DFT results

Within r2SCAN+rVV10, CHF₃ on chlorinated monoclinic HfO₂(-111) with 2.3 singly coordinated (terminal) and 6.9 bridging Cl per nm² (molecular adsorption, coverage 0.76 nm⁻²) is found to have an E_def(surface) of 0.00 eV, an adsorbate preparation energy of 0.00 eV, an interaction energy of the deformed adsorbate and surface of -0.26 eV, a ΔEc,nl on adsorption (nonlocal dispersion term) of -0.14 eV, a ΔZPVE upon adsorption of 0.01 eV and a largest harmonic wavenumber of the adsorbed species of 3127 cm^-1.
SiH₂Cl₂ on Ge(111) whose top Ge atoms each carry one Cl (molecular adsorption, coverage 0.80 nm⁻²) was studied in r2SCAN+rVV10, where its E_def(surface) equals 0.00 eV, its adsorbate preparation energy equals 0.00 eV, its interaction energy of the deformed adsorbate and surface equals -0.24 eV, its ΔEc,nl on adsorption (nonlocal dispersion term) equals -0.17 eV, its ΔZPVE upon adsorption equals 0.01 eV and its largest harmonic wavenumber of the adsorbed species equals 2277 cm^-1.
NO on clean In₀.₅Ga₀.₅As(110) (molecular adsorption, coverage 0.69 nm⁻²) was studied in r2SCAN+rVV10 (remark: the alloy is an ordered stand-in; a bond of the surface opens), where its E_def(surface) equals 2.05 eV, its adsorbate preparation energy equals 2.02 eV, its interaction energy of the deformed adsorbate and surface equals -4.58 eV, its ΔEc,nl on adsorption (nonlocal dispersion term) equals -0.12 eV, its ΔZPVE upon adsorption equals 0.05 eV and its largest harmonic wavenumber of the adsorbed species equals 872 cm^-1.